Calculations on the Mo (bcc) grain boundary (Σ3, twist, (110) plane) with Ca solute (A = 0.84 nm² per solute) with DFT-PBEsol (remark: the same calculation in r2SCAN missed its lab check) yield an E_seg,min (from a bulk Mo substitutional site, negative if bound) of 0.00 eV.